First-principles data

r²SCAN predicts that LaHfCo6B4 [Pmmm] has a maximum integrated spin magnetization within an atomic sphere of 0.66 μB.
r²SCAN predicts that Ac3PdO6 [P-1] has a maximum integrated spin magnetization within an atomic sphere of 0.40 μB.
r²SCAN+rVV10 gives CsReH2Cl8 [P-1] a maximum integrated spin magnetization within an atomic sphere of 1.18 μB.
r²SCAN gives TaV5Sn2 [P-4m2] a maximum integrated spin magnetization within an atomic sphere of 1.31 μB, a mean spin-splitting energy over the uppermost 1 eV of the occupied bands of 0.026 eV, a mean spin-splitting energy over the first 1 eV of the unoccupied bands of 0.036 eV, a highest degree of spin polarisation of an electric current of 6 % and a min E(other magnetic orders) − min E(altermagnetic orders) of -6.2 meV per magnetic atom.
r²SCAN gives V2PdPt [Cmmm] a maximum integrated spin magnetization within an atomic sphere of 1.22 μB and a min E(other magnetic orders) − min E(altermagnetic orders) of -9.1 meV per magnetic atom.
r²SCAN predicts that La2MnIr4Si3 [P-4m2] has a maximum integrated spin magnetization within an atomic sphere of 3.53 μB.
r²SCAN+U predicts that KMn6(P3O10)(P2O7)2 [P2_1/m] has a maximum integrated spin magnetization within an atomic sphere of 4.27 μB and a min E(other magnetic orders) − min E(altermagnetic orders) of -2.0 meV per magnetic atom.
r²SCAN predicts that Nb2Mn3Pt [P63/mmc] has a maximum integrated spin magnetization within an atomic sphere of 3.22 μB.
r²SCAN+rVV10 predicts that Tl2LaPuS4 [P2/m] has a maximum integrated spin magnetization within an atomic sphere of 4.72 μB.
r²SCAN+rVV10 gives CH3CoNa3O7P2 [P2_1/m] a maximum integrated spin magnetization within an atomic sphere of 2.53 μB, a mean spin-splitting energy over the uppermost 1 eV of the occupied bands of 0.002 eV, a mean spin-splitting energy over the first 1 eV of the unoccupied bands of 0.00 eV and a min E(other magnetic orders) − min E(altermagnetic orders) of 0.0 meV per magnetic atom.
r²SCAN gives NbMn2Pd9 [P4/mmm] a maximum integrated spin magnetization within an atomic sphere of 4.21 μB.
r²SCAN+U predicts that Ca2FeTeO6 [P-1] has a maximum integrated spin magnetization within an atomic sphere of 3.40 μB.
r²SCAN+U predicts that CrO(PO4) [Cc] has a maximum integrated spin magnetization within an atomic sphere of 0.82 μB and a min E(other magnetic orders) − min E(altermagnetic orders) of -3.9 meV per magnetic atom.
r²SCAN gives Ag2TaV2S6 [P-1] a maximum integrated spin magnetization within an atomic sphere of 1.82 μB.
r²SCAN+U predicts that Sr2FeRuO6 [Fm-3m] has a maximum integrated spin magnetization within an atomic sphere of 3.92 μB.
r²SCAN+U gives K2BiPuO6 [Fm-3m] a maximum integrated spin magnetization within an atomic sphere of 1.45 μB.
r²SCAN gives HfCo2Zn [P4/mmm] a maximum integrated spin magnetization within an atomic sphere of 1.28 μB.
r²SCAN gives La4Fe3IrSi4 [P-4m2] a maximum integrated spin magnetization within an atomic sphere of 2.38 μB.
r²SCAN+U gives Mg3FeO4 [C2/m] a maximum integrated spin magnetization within an atomic sphere of 3.42 μB.
r²SCAN predicts that V3MoMn2 [P4/mmm] has a maximum integrated spin magnetization within an atomic sphere of 2.81 μB.
r²SCAN predicts that Zr2Fe3Al [R-3m] has a maximum integrated spin magnetization within an atomic sphere of 2.42 μB.
r²SCAN gives HfZr2Co2Pd2As4 [Pm] a maximum integrated spin magnetization within an atomic sphere of 0.85 μB.
r²SCAN gives CuCrGeS4 [Imma] a maximum integrated spin magnetization within an atomic sphere of 2.68 μB and a min E(other magnetic orders) − min E(altermagnetic orders) of -19 meV per magnetic atom.
r²SCAN gives Co2Rh7 [P-31m] a maximum integrated spin magnetization within an atomic sphere of 2.25 μB.
r²SCAN gives ScFeNiGe2 [I-4m2] a maximum integrated spin magnetization within an atomic sphere of 2.56 μB.
r²SCAN gives Ti2Ta2Zn [Fmmm] a maximum integrated spin magnetization within an atomic sphere of 0.63 μB.
r²SCAN predicts that Zr2Co3 [Fdd2] has a maximum integrated spin magnetization within an atomic sphere of 1.77 μB and a min E(other magnetic orders) − min E(altermagnetic orders) of -41 meV per magnetic atom.
r²SCAN predicts that CaIr2O6 [P-31m] has a maximum integrated spin magnetization within an atomic sphere of 0.73 μB.
r²SCAN+U gives Ba3Mn2V4O14F2 [C2/m] a maximum integrated spin magnetization within an atomic sphere of 4.24 μB.
r²SCAN+rVV10 predicts that Na3Y2PuSe6 [C2/m] has a maximum integrated spin magnetization within an atomic sphere of 4.81 μB.
r²SCAN predicts that Sr2YRuO6 [Fm-3m] has a maximum integrated spin magnetization within an atomic sphere of 1.57 μB. When Sr2YRuO6 (ordered perovskite) is measured, the ordered moment is 1.85 μB (for Ru, bulk, Type I antiferromagnetic).
r²SCAN gives YCo3B2 [P6/mmm] a maximum integrated spin magnetization within an atomic sphere of 0.62 μB.